Computed values

When Y₃Mn₂Ru₄ [P-1] is calculated with DFT (r2SCAN), the DOS(E_F) is 0.69 per eV per atom.